Computed values

Compound  Space group  System  Method  Remark  Net moment [μB/atom]
Mg₆MnGa₂  P6̄2m, #189  (101̄0) surface plane, film thickness 13.9 Å  vdW-DF-cx  not the ground state  0.38
CrMnSe₄  P2/m, #10  2D slab, 1-layer slab  rVV10  -  0.86
double perovskite La₂FeCoO₆  R3̄, #148  (112̄0) surface plane, film thickness 10.9 Å  HSE12  -  0.60
RuFeIr₄  Pmmm, #47  -  HSE06 hybrid DFT  -  0.46
Co₂Pt  -  slab model of the (001) surface, ca. 11 Å thick, outermost cobalt exchanged for nickel  HSE06 hybrid DFT  -  1.31
PrScPt₂Ge₂  C2/m, #12  -  SOGGA11  -  0.33
VSiO₃  C2/c, #15  (0 0 1) surface plane, film thickness 5.0 Å  DFT (PBEsol)  not the ground state  0.40
FrRuF6  R-3m  -  r2SCAN meta-GGA  -  0.38